Simulation summary

According to PBEsol on HSE06 geometries, a Nb substitutional on Si (NbSi) in quartz (O2Si) [P3_221] (-1 charge state, S = 1, near-C2 symmetry) has a spin population summed over all Nb atoms of 1.44 electrons, a spin population summed over all O atoms of 0.52 electrons and a spin population summed over all Si atoms of 0.04 electrons.

At the r²SCAN ΔSCF on r²SCAN+rVV10 geometries level, a B atom (in BCl2; bonded to 2 Cl, and to O of the surface) of reacted BCl3 (split into BCl2 (on O) and Cl (on Al)) on amorphous Al2O3 with 7.2 F atoms/nm² (adsorbed at an areal density of 0.90/nm²) (remark: not checked against measurements; one small patch, and a learned potential made the glass; the surface is metastable, as it has a lower form; other products may be lower) shows a B 1s core-level shift with respect to B bound to 3 Cl atoms in gaseous BCl3 of -0.72 eV, a B 1s binding-energy shift excluding final-state relaxation, relative to B coordinated to 3 Cl in gaseous BCl3 of -0.21 eV and a B 1s final-state shift (screening part only) vs. B bonded to 3 Cl in BCl3(g) of -0.51 eV.

At the ωB97X-D3(BJ) level, the product complex of the gas-phase ligand exchange NbI5 + AlCl3 → NbClI4 + AlCl2I (singlet) shows a d(Nb–I) for the bond broken by the reaction of 5.21 Å, a MBO(Nb–I) for the bond broken during the reaction of 0.00, a d(Al–Cl) for the bond broken by the reaction of 2.22 Å, a MBO(Al–Cl) for the bond broken during the reaction of 0.73, a separation of the niobium and chlorine atoms between which the reaction forms a bond of 2.62 Å and a Mayer bond order of the Nb–Cl bond formed in the reaction of 0.56.

According to GGA-PBEsol, the [1-10] symmetric tilt Σ51(117) GB in face-centred cubic Cu (remark: not checked against measurements; the cut leaves faces that lie above the crystal's plain ones) has a work of separation into two free surfaces of 3.20 J m-2.

According to RPBE, Bi substituting for Al at the Σ7 (321)[-111] symmetric tilt grain boundary in fcc Al (0 K tensile test normal to the GB at fixed cross section, one Bi solute per 0.30 nm² of GB, bicrystal model with 52 sites, 4.9 Å smallest width and 14 Å GB spacing, elongation relative to the clean bicrystal, tension positive) (remark: a rearranged structure's, as it has already given way in part) has a normal stress at 12% elongation of 4.3 GPa, a normal stress at 15% elongation of 5.2 GPa and a normal stress at 18% elongation of 6.1 GPa.

At the harmonic transition-state theory on rev-vdW-DF2 level, the reaction cyclo[CH2CH2CH2CH2CH2CH2]* → cyclo[CH2CH2CH2CH2CH2CH]* + H* on Al-terminated γ-TiAl(110) (remark: this method missed its lab check on barriers; a lower minimum than the products' lies just after the saddle) shows a base-10 logarithm of the per-site reverse rate constant in s⁻¹ at 300 °C and unit coverages of 2.5.

According to HSE06 on r²SCAN geometries, an O atom (bonded to 2 In and 2 Ga; 3.62 Å from the defect) at interstitial H (charge -1; as a hydroxyl; nearest metals In at 2.4 Å, In at 2.6 Å, In at 2.7 Å, In at 2.8 Å and Ga at 3.1 Å) in amorphous indium-gallium oxide (2:1 In:Ga) (remark: such values missed their lab check; a learned potential made the glass; metals trap two of the electrons, and in HSE06 such forms are almost never as stable as charge +1) has a C_Q(¹⁷O) of -2.29 MHz.

According to r²SCAN-D4//ωB97X-D3(BJ), gaseous PH3 (name: phosphine) (remark: not checked against measurements) has an adiabatic ionization energy (AIE) of 9.68 eV.